Calculated properties

Gd1 N3 Y2 (P-3m1, #164) / PBEsol / cell length a: 3.449 Å / lattice parameter c: 8.452 Å / D_calc: 7.190 g/cc / nearest-neighbor distance averaged over all atoms: 2.436 Å / separation of the closest pair of atoms: 2.432 Å